First-principles data

[GGA-PBEsol] Ru6PtNi (P-6m2, No. 187): volume = 13.2 Å³ per atom